Calculated properties

rhombohedral TlErS2(0001) deposited on orthorhombic AlInN2(110) [wurtzite (10-10)] by r2SCAN+rVV10 with HSE06 band edges (remark: 4f levels left out) -> valence band lineup (TlErS2 measured from AlInN2) 1.34 eV, conduction band lineup (TlErS2 measured from AlInN2) 0.637 eV
tetragonal AlInP2(112) [zincblende (110)] deposited on tetragonal CuInS2(110), coincidence cell 2 by r2SCAN+rVV10 with HSE06 band edges -> valence band lineup (AlInP2 measured from CuInS2) -0.00441 eV, conduction band lineup (AlInP2 measured from CuInS2) 0.994 eV
hexagonal K3Sb(0001) deposited on hexagonal MoSe2(0001) by r2SCAN+rVV10 with HSE06 band edges -> valence band lineup (K3Sb measured from MoSe2) 1.00 eV, conduction band lineup (K3Sb measured from MoSe2) 0.471 eV
trigonal Mg3Sb2(0001) deposited on trigonal Sm2O2Se(01-11) by r2SCAN+rVV10 with HSE06 band edges (remark: 4f levels left out) -> valence band lineup (Mg3Sb2 measured from Sm2O2Se) 1.89 eV, conduction band lineup (Mg3Sb2 measured from Sm2O2Se) -0.563 eV
P3121 BaZnO2(01-12) on P63/mmc AgAlO2(10-10) by r2SCAN+rVV10 with HSE06 band edges -> valence band lineup (BaZnO2 measured from AgAlO2) -0.757 eV, conduction band lineup (BaZnO2 measured from AgAlO2) 0.347 eV
rhombohedral AlF3(11-20) deposited on monoclinic HfO2(10-1) by r2SCAN+rVV10 with HSE06 band edges -> valence band lineup (AlF3 measured from HfO2) -4.31 eV, conduction band lineup (AlF3 measured from HfO2) 0.771 eV
tetragonal CdSnAs2(110) deposited on cubic CdS(110) by r2SCAN+rVV10 with HSE06 band edges -> valence band lineup (CdSnAs2 measured from CdS) 1.40 eV, conduction band lineup (CdSnAs2 measured from CdS) -0.521 eV
Pm-3m Ca3SnO(110) on P-3m1 La2O2Se(01-11) by r2SCAN+rVV10 with HSE06 band edges -> valence band lineup (Ca3SnO measured from La2O2Se) 3.17 eV, conduction band lineup (Ca3SnO measured from La2O2Se) 0.152 eV